DFT results

According to LDA, substitutional Pb on the In site (next to 2 As and 2 P) in In$_2$Ga$_4$PAs$_5$ (Cm, monoclinic) (1 in 6) has a computed HOMO-LUMO energy gap ΔE$_{HL}$ of 0.000 eV.
According to MACE-MPA-0 (machine-learned potential), a neutral Sr vacancy in SrCu$_3$O$_4$ (Cmmm, orthorhombic) (32-atom cell, from the pure elements) has an energy of formation of 5.9 eV.
According to PET-MAD-S 1.6 (machine-learned potential), Ti$_4$AlCN$_2$ (P6$_3$/mmc, hexagonal) has a single-crystal elastic constant C44 of 161.1 GPa and a ν$_H$ of 0.184.
According to r²SCAN, neutral Y on the Al site in YCu$_3$Al$_2$ (Cmcm, orthorhombic) (24-atom cell) has a mean outward relaxation of the nearest neighbours around the defect of 0.208 angstrom and a maximum displacement of a host atom from its unrelaxed position of 0.542 angstrom.
At the GGA-PBEsol level, Rb$_2$CdSbH (P2$_1$/m, monoclinic) shows a θ$_D$ from the mean sound velocity of 148.7 K.
According to r2SCAN+rVV10, substitutional In on the Mn site (12-fold site) in antiperovskite tetramanganese nitride (Pm$\bar{3}$m, cubic) (1 in 32) has an energy of substitution of -1.1 eV.
According to LDA, a two-dimensional crystal of PoSbBr (P3m1, trigonal) (4 layers) has a cleaving energy of 0.6 J/m^2.
At the GGA-PBEsol level, neutral O in an interstitial position in Ga$_5$AlN$_6$ (Pmm2, orthorhombic) (48-atom cell) shows a computed widest DOS gap near the Fermi level E$_F$ of 1.863 eV and a computed HOMO-LUMO energy gap ΔE$_{HL}$ of 1.863 eV.
At the r²SCAN level, the (010) surface of Ti$_3$Se (Cmcm, orthorhombic) (4.7 Å film) shows a density of electronic states g(E) within roughly 0.2 eV on either side of the Fermi level of 0.922 states/eV per atom.
At the HSE12s level, Ta$_4$BiS$_7$ (R$\bar{3}$m, rhombohedral) (far pair) shows a density of electronic states g(E) within roughly 0.4 eV on either side of the Fermi level of 0.432 states/eV per atom.
At the LAK level, Ba2Ir2SO3 (Pm) shows a computed energy band gap of 0.0 eV.
According to HSE06, the (100) surface of CsAuH$_3$ (I4/mmm, tetragonal) (9.3 Å film) has an ionization potential of 5.9 eV.
According to BEEF-vdW, Zr$_2$CrIr$_2$CuAl$_2$ (P$\bar{4}$m2, tetragonal) has a density of electronic states g(E) within roughly 0.4 eV on either side of the Fermi level of 0.475 states/eV per atom, a spin polarization near the Fermi level of 1.04 % and a maximum atom-resolved spin moment of 2.688 Bohr magnetons.
According to HSE03, the (11$\bar{2}$0) surface of Hf$_3$RhS$_6$ (R$\bar{3}$, rhombohedral) (12.1 Å film) has a computed energy band gap of 0.0 eV.
At the r2SCAN+rVV10 level, a neutral S vacancy (next to 3 Zr) in Zr$_3$NbS$_8$ (R$\bar{3}$m, rhombohedral) (24-atom cell) shows a density of electronic states g(E) within roughly 0.4 eV on either side of the Fermi level of 0.509 states/eV per atom.
At the r²SCAN level, the (010) surface of sodium cyanamide (C2/m, monoclinic) (4.9 Å film) shows an electron affinity (EA) of 1.2 eV.
At the HSE06 level, Co$_4$Ni (Immm, orthorhombic) (remark: doubtful: it includes the strain energy of another functional's geometry) shows a ΔH$_f$ of -0.1 eV per atom.
According to SCAN+rVV10, substitutional Fe on the Ta site in Ba$_2$TaNbO$_6$ (Fm$\bar{3}$m, cubic) (1 in 4) (remark: doubtful) has a density of electronic states g(E) within roughly 0.4 eV on either side of the Fermi level of 0.254 states/eV per atom and a net μ$_{spin}$ per cell of 3.278 Bohr magnetons.
According to MACE-MPA-0 (machine-learned potential), LaMnTiGe$_2$ (I$\bar{4}$m2, tetragonal) has a frequency of the lowest Γ-point optical mode (negative values denote imaginary frequencies) of 107.0 1/cm.
According to B3PW91, Pb substituting for In (site 1 of 2) in In2GaAl3P6 (P3m1) (1 in 6) (remark: doubtful) has a computed widest DOS gap near the Fermi level E$_F$ of 0.844 eV, a net μ$_{spin}$ per cell of 0.500 Bohr magnetons and a maximum atom-resolved spin moment of 0.063 Bohr magnetons.
At the GGA-PBEsol level, Pd8AuSn2 (C2/m) shows a ΔH$_f$ of -0.4 eV per atom.
At the HSE06 level, a slab model of the (11$\bar{2}$0) surface of PdAuCuSn$_2$ (about 9 Å thick (on the ordered crystal's own axes), with Bi for the outermost Sn) shows a computed energy band gap of 0.0 eV.
At the GGA-PBEsol level, Sc substituting for Co in Heusler MnCo2Si (Fm-3m) (1 in 16) (remark: doubtful: the average over energy may be far from the value at the Fermi level itself, and can even change the other way) shows a density of electronic states g(E) within roughly 0.4 eV on either side of the Fermi level of 0.450 states/eV per atom and a spin polarization near the Fermi level of 19.22 %.
At the PET-OMAD-S (machine-learned potential) level, NbMoWSe6 (Cm) (remark: doubtful: it includes the strain energy of another functional's geometry) shows a ΔH$_f$ of -0.7 eV per atom.
According to SCAN, Ba$_2$Mg$_3$Al (R$\bar{3}$m, rhombohedral) has a density of electronic states g(E) within roughly 0.4 eV on either side of the Fermi level of 0.773 states/eV per atom.
At the rVV10 level, a two-dimensional crystal of In$_2$Sb$_2$Se$_3$Te$_3$ (P1, triclinic) (2 layers) (remark: doubtful) shows a WF of 5.4 eV.
At the GGA-PBEsol level, a neutral O interstitial in CaAuBi2 (P4/nmm) (32-atom cell) shows a density of electronic states g(E) within roughly 0.4 eV on either side of the Fermi level of 0.482 states/eV per atom.
According to SOGGA, Ti$_3$Ir$_2$Ge$_3$ (P$\bar{6}$2m, hexagonal) (remark: doubtful: it includes the strain energy of another functional's geometry) has a ΔH$_f$ of -0.7 eV per atom.
At the HSE06 level, the (110) surface of GeSi3 (I-42d) (15.5 Å film, hydrogen-capped) shows an ionization potential of 4.9 eV.
According to PET-MAD-S 1.6 (machine-learned potential), ZrMoWO$_8$ (Cc, monoclinic) has a mean atomic volume of 13 Å3/atom.
According to r²SCAN, substitutional Au on the Zn site (site 1 of 3) in SrZn$_{11}$ (I4$_1$/amd, tetragonal) (1 in 22) has a lattice parameter along the a axis of 10.64 angstrom, a unit-cell parameter c of 6.777 angstrom, an avg. dopant–NN distance (12 neighbors) of 2.855 angstrom and an atomic volume change ΔΩ/Ω$_0$ of 0.505 %.
At the HSE06 level, substitutional Nb on the Ti site in TiMoSi (P31m, trigonal) (1 in 9) shows an energy of substitution of 0.0 eV.